DFT (r2SCAN) predicts that HfZr2TiS8 (P-42m) (remark: doubtful: it includes the strain energy of another functional's geometry) has an E_f of -1.49 eV/atom.

DFT (LDA) predicts that AlInMgO4 (R3m) (remark: doubtful: it includes the strain energy of another functional's geometry) has an E_f of -2.86 eV/atom.